We ran DFT (PBE) on ordered Hf₀.₂Zr₀.₈N (No. 87) (+1.2% biaxial strain parallel to (100)) and found that its cell volume per atom is 12.2 Å3/atom.
When FeCoF₂Cl₂ (No. 65) is calculated with DFT-LDA, the cell volume per atom is 13.8 Å3/atom.